Formula, Space group, Case, experiment, Method, Result
HfZrSe4, P21/c, -, -, GGA-PBEsol, shortest Zr nearest-neighbor distance 2.631 angstrom
Mg2ZrGeO6, R3, -, -, r²SCAN, computed minimum direct energy gap 4.736 eV
Sn3Se2Te, I4/mmm, -, -, GGA-PBEsol, density ρ 6.344 g/cc; mean nearest-neighbour distance 2.977 angstrom; lattice constant a 4.298 angstrom; cell length c 18.18 angstrom; mean distance between the tin site and the 6 closest atoms 3.037 angstrom
H2FeO2, -, sheet, -, r²SCAN, ionization potential 1.3 eV
HfSi7C8, P3m1, -, -, SevenNet-l3i5 (machine-learned potential), atomic volume 11 Å3/atom
anatase-type tin(IV) oxide, -, -, "SnO2 (P42/mnm): Young's modulus = 236 GPa (298 K); SnO2 (rutile, P42/mnm): shear modulus = 101.67 GPa (298 K, Hill average from single-crystal constants, ultrasonic pulse)", GGA-PBEsol, Voigt–Reuss–Hill shear modulus 49.67 GPa; Hill-averaged Young's modulus 134.4 GPa; C11 291.8 GPa; C12 71.63 GPa; C13 113.2 GPa
VMo2CrN4, P-6m2, -, -, GGA-PBEsol, lattice constant a 2.753 angstrom; cell length c 10.90 angstrom; density ρ 8.142 g/cc; mean nearest-neighbour distance 2.060 angstrom; shortest center-to-vertex distance in the Cr coordination polyhedron 2.016 angstrom; distance from chromium to the furthest atom in its first coordination sphere 2.016 angstrom
Ti5RuAlC3, R3m, "+3% uniaxial strain along [0001], other dimensions held", -, GGA-PBE, average DOS within approximately ±0.2 eV of the Fermi level 0.476 states/eV per atom; strain energy 11.32 meV atom⁻¹; longitudinal stress in uniaxial tension (+) or compression (−) 8.852 GPa
MnAu4O4, I-42m, "ε_[001] = -1.5%, uniaxial", -, MACE-MPA-0 (machine-learned potential), atomic volume 15 Å3/atom
CoNiTe2, P-3m1, -, -, DFT-LDA, average DOS within approximately ±0.2 eV of the Fermi level 0.799 states/eV per atom; average Fermi velocity 3.310 10⁵ m/s
Cu2CoTi, Pmmm, -, -, GGA-PBE, distance from cobalt to the furthest atom in its first coordination sphere 2.636 angstrom
HfPtSe4, P2/m, -, -, PBE+D3(BJ), atomic volume 22 Å3/atom